First-principles data

Compound, Method, Result
β-Al0.25In0.25Ga1.5O3/β-Al1.5Ga0.5O3 on β-Al1.5In0.25Ga0.25O3(010), a dielectric-dependent hybrid + spin-orbit coupling, conduction band offset ΔEc (positive if lower in β-Al0.25In0.25Ga1.5O3) 1.61 eV; computed Eg(β-Al0.25In0.25Ga1.5O3) 5.08 eV; computed Eg(β-Al1.5Ga0.5O3) 6.88 eV
"interface of InxGa1−xAs (x = 0.75) with In0.1875Al0.8125As0.75Sb0.25, strained to AlAs0.25Sb0.75 (001)", HSE06 + spin-orbit coupling, conduction band offset ΔEc (positive if lower in In0.75Ga0.25As) 1.04 eV; valence band offset ΔEv (positive if lower in In0.1875Al0.8125As0.75Sb0.25) 0.0517 eV; computed Eg(In0.75Ga0.25As) 0.319 eV; computed Eg(In0.1875Al0.8125As0.75Sb0.25) 1.41 eV
β-In0.25Ga1.75O3/β-Al0.5In0.25Ga1.25O3 on β-Al0.5In0.25Ga1.25O3(001), a dielectric-dependent hybrid + spin-orbit coupling, conduction band offset ΔEc (positive if lower in β-In0.25Ga1.75O3) 0.329 eV; computed Eg(β-In0.25Ga1.75O3) 4.83 eV; computed Eg(β-Al0.5In0.25Ga1.25O3) 5.11 eV
Zn0.625Mg0.375Se0.75Te0.25/Zn0.1875Mg0.8125Se on InP(001), HSE06 + spin-orbit coupling, conduction band offset ΔEc (positive if lower in Zn0.625Mg0.375Se0.75Te0.25) 0.201 eV; valence band offset ΔEv (positive if lower in Zn0.1875Mg0.8125Se) 0.816 eV; computed Eg(Zn0.625Mg0.375Se0.75Te0.25) 2.20 eV; computed Eg(Zn0.1875Mg0.8125Se) 3.22 eV
Zn0.3125Cd0.6875Te/Zn0.25Mg0.75Te on Zn0.375Cd0.625Te(001), HSE06 + spin-orbit coupling, conduction band offset ΔEc (positive if lower in Zn0.3125Cd0.6875Te) 0.631 eV; valence band offset ΔEv (positive if lower in Zn0.25Mg0.75Te) 0.584 eV; computed Eg(Zn0.3125Cd0.6875Te) 1.40 eV; computed Eg(Zn0.25Mg0.75Te) 2.62 eV
"interface of In0.3125Ga0.6875As0.75Sb0.25 with In0.1875Al0.75Ga0.0625As0.6875Sb0.3125, strained to InP (001)", HSE06 + spin-orbit coupling, conduction band offset ΔEc (positive if lower in In0.3125Ga0.6875As0.75Sb0.25) 0.833 eV; valence band offset ΔEv (positive if lower in In0.1875Al0.75Ga0.0625As0.6875Sb0.3125) 0.287 eV; computed Eg(In0.3125Ga0.6875As0.75Sb0.25) 0.495 eV; computed Eg(In0.1875Al0.75Ga0.0625As0.6875Sb0.3125) 1.61 eV
"interface of AlxGa1−xN (x = 0.1875) with In0.125Al0.8125Ga0.0625N, strained to Al0.1875Ga0.8125N (0001)", HSE06 + spin-orbit coupling, conduction band offset ΔEc (positive if lower in Al0.1875Ga0.8125N) 0.345 eV; computed Eg(Al0.1875Ga0.8125N) 3.60 eV; computed Eg(In0.125Al0.8125Ga0.0625N) 4.26 eV
"interface of GaAs1−xSbx (x = 0.75) with AlAs1−xSbx (x = 0.1875), strained to InP (001)", HSE06 + spin-orbit coupling, conduction band offset ΔEc (positive if lower in GaAs0.25Sb0.75) -0.0355 eV; valence band offset ΔEv (positive if lower in AlAs0.8125Sb0.1875) 0.893 eV; computed Eg(GaAs0.25Sb0.75) 0.634 eV; computed Eg(AlAs0.8125Sb0.1875) 1.49 eV
"interface of ZnxCd1−xTe (x = 0.4375) with Zn0.0625Cd0.0625Mg0.875Te, strained to Zn0.1875Cd0.8125Te (001)", HSE06 + spin-orbit coupling, conduction band offset ΔEc (positive if lower in Zn0.4375Cd0.5625Te) 0.684 eV; valence band offset ΔEv (positive if lower in Zn0.0625Cd0.0625Mg0.875Te) 0.662 eV; computed Eg(Zn0.4375Cd0.5625Te) 1.40 eV; computed Eg(Zn0.0625Cd0.0625Mg0.875Te) 2.75 eV
"interface of In0.1875Ga0.8125As0.625Sb0.375 with Al0.625Ga0.375As0.375Sb0.625, strained to InP (001)", HSE06 + spin-orbit coupling, conduction band offset ΔEc (positive if lower in In0.1875Ga0.8125As0.625Sb0.375) 0.713 eV; valence band offset ΔEv (positive if lower in Al0.625Ga0.375As0.375Sb0.625) 0.119 eV; computed Eg(In0.1875Ga0.8125As0.625Sb0.375) 0.552 eV; computed Eg(Al0.625Ga0.375As0.375Sb0.625) 1.38 eV
"interface of Si with Si1−xGex (x = 0.625), strained to Si0.75Ge0.25 (001)", HSE06 + spin-orbit coupling, conduction band offset ΔEc (positive if lower in Si) 0.384 eV; valence band offset ΔEv (positive if lower in Si0.375Ge0.625) -0.531 eV; computed Eg(Si) 0.961 eV; computed Eg(Si0.375Ge0.625) 0.814 eV
"interface of InAs with In0.25Al0.75As0.3125Sb0.6875, strained to InP (001)", HSE06 + spin-orbit coupling, conduction band offset ΔEc (positive if lower in InAs) 1.12 eV; valence band offset ΔEv (positive if lower in In0.25Al0.75As0.3125Sb0.6875) -0.262 eV; computed Eg(InAs) 0.319 eV; computed Eg(In0.25Al0.75As0.3125Sb0.6875) 1.18 eV